Computed values

Formula; Case; Method; Remark; Et − Ev (+1/-1), a-La₂O₃ [eV]
O vacancy with added H near the amorphous La₂O₃/amorphous SiO₂ interface; 1.6 Å into the amorphous SiO2 from interface 1; DFT-HSE06; "one site in one model; the passivant doesn't stay bonded at the defect; its depth differs with its charge; this method missed its lab check"; 3.63